Q: What does PBEsol give for Mo5Ta in P4/mmm, #123?
A: The ρλ product along [001] is 7.632 10⁻¹⁶ Ω m².

Q: What does r2SCAN give for AgNbTa in P4/nmm, #129?
A: The ρλ product along [001] is 14.15 10⁻¹⁶ Ω m².

Q: What does r2SCAN give for Hf2Sb3Sn in P-4m2, #115?
A: The ρλ product along [001] is 51.50 10⁻¹⁶ Ω m².

Task: estimate the r2SCAN result for Al3CuNiRu in P3m1, #156.
Answer: ρλ product along [001] 9.598 10⁻¹⁶ Ω m²

Task: estimate the PBEsol result for Ca2CuIn in P4/mmm (on the lattice of Ca2AgIn).
Answer: ρλ product along [001] 12.60 10⁻¹⁶ Ω m²

Q: What does r2SCAN give for AgBa2 in I4/mcm, #140 (keeping the Ca2Ag lattice)?
A: The ρλ product along [001] is 16.84 10⁻¹⁶ Ω m².

Q: What does r2SCAN give for RhRu2 in R32, #155?
A: The ρλ product along [001] is 5.958 10⁻¹⁶ Ω m².

Q: What does r2SCAN give for AgBaGaMg2 in I4mm, #107?
A: The ρλ product along [001] is 20.34 10⁻¹⁶ Ω m².

Task: estimate the PBEsol result for AuMg4Rh in P4/mmm, #123 (keeping the Mg4RhCu lattice).
Answer: ρλ product along [001] 18.21 10⁻¹⁶ Ω m²

Q: What does PBEsol give for IrO2 in P42/mnm?
A: The ρλ product along [001] is 15.38 10⁻¹⁶ Ω m².

Q: What does r2SCAN give for Al3Au2 in P-3m1, #164 (keeping the Pt2Al3 lattice)?
A: The ρλ product along [001] is 17.34 10⁻¹⁶ Ω m².

Q: What does r2SCAN give for Ca2RhN2 in I4/mmm?
A: The ρλ product along [001] is 11.91 10⁻¹⁶ Ω m².

Q: What does r2SCAN give for SrNi2In3 in P6/mmm?
A: The ρλ product along [001] is 9.768 10⁻¹⁶ Ω m².

Q: What does r2SCAN give for La2GaAl2Ge in P-6m2?
A: The ρλ product along [001] is 26.05 10⁻¹⁶ Ω m².

Task: estimate the r2SCAN result for AlTaZn in P4/nmm, #129 (keeping the TaAuAl lattice).
Answer: ρλ product along [001] 24.92 10⁻¹⁶ Ω m²

Task: estimate the r2SCAN result for InZn2Zr in P4/mmm, #123.
Answer: ρλ product along [001] 14.10 10⁻¹⁶ Ω m²

Q: What does r2SCAN give for Au2CaGaGe in I4mm, #107 (keeping the CaRh2GaGe lattice)?
A: The ρλ product along [001] is 11.59 10⁻¹⁶ Ω m².

Task: estimate the r2SCAN result for La2Mg in P4/mmm, #123.
Answer: ρλ product along [001] 26.18 10⁻¹⁶ Ω m²

Task: estimate the PBEsol result for AgMgSr2 in P4/mmm, #123.
Answer: ρλ product along [001] 16.14 10⁻¹⁶ Ω m², polycrystalline Poisson's ratio ν (Hill average) 0.270, polycrystalline longitudinal sound velocity 3.311 km s⁻¹, transverse wave speed c_T in a polycrystalline solid 1.860 km s⁻¹ and Debye temperature from elastic constants 194.8 K

Task: estimate the r2SCAN result for GaGe3Hf2 in R-3m, #166.
Answer: ρλ product along [001] 15.86 10⁻¹⁶ Ω m²

Task: estimate the r2SCAN result for AgTiZr in P4/mmm, #123 (keeping the ZrTiCu lattice).
Answer: ρλ product along [001] 22.30 10⁻¹⁶ Ω m²

Task: estimate the r2SCAN result for Ag4PdSr in P-6m2, #187.
Answer: ρλ product along [001] 12.69 10⁻¹⁶ Ω m²

Task: estimate the r2SCAN result for CoMo4P in I422, #97 (keeping the Ta4CoP lattice).
Answer: ρλ product along [001] 17.40 10⁻¹⁶ Ω m²

Task: estimate the r2SCAN result for AgBaSiZn2 in I4mm, #107 (keeping the BaMg2AgSi lattice).
Answer: ρλ product along [001] 20.49 10⁻¹⁶ Ω m²

Task: estimate the r2SCAN result for B4CaMo in P6/mmm, #191.
Answer: ρλ product along [001] 41.61 10⁻¹⁶ Ω m²

Q: What does r2SCAN give for LuMgNi2P2 in P-3m1, #164?
A: The ρλ product along [001] is 92.99 10⁻¹⁶ Ω m².

Task: estimate the r2SCAN result for Al3Hf2Mo in R-3m, #166.
Answer: ρλ product along [001] 10.22 10⁻¹⁶ Ω m²

Task: estimate the PBEsol result for HfIn3Y2 in P4/mmm, #123 (keeping the Sc2HfIn3 lattice).
Answer: ρλ product along [001] 28.17 10⁻¹⁶ Ω m²

Task: estimate the PBEsol result for ordered Ta0.5Nb0.5Au in P4/mmm, #123.
Answer: ρλ product along [001] 13.08 10⁻¹⁶ Ω m², polycrystalline Poisson's ratio ν (Hill average) 0.339, polycrystalline longitudinal sound velocity 4.358 km s⁻¹, transverse wave speed c_T in a polycrystalline solid 2.152 km s⁻¹ and Debye temperature from elastic constants 279.9 K

Task: estimate the r2SCAN result for IrNb3Pt2 in P4/mmm, #123.
Answer: ρλ product along [001] 15.34 10⁻¹⁶ Ω m²

Q: What does PBEsol give for Al3CuIrNi in P4mm, #99 (remark: doubtful)?
A: The ρλ product along [001] is 36.27 10⁻¹⁶ Ω m².

Task: estimate the r2SCAN result for Al2CaNi3 in P6/mmm, #191.
Answer: ρλ product along [001] 6.594 10⁻¹⁶ Ω m²